Calculated properties

triclinic FeScTaO₅ (P-1) was studied in r²SCAN+U, where its magnetization M equals 0.0 Bohr magnetons per atom.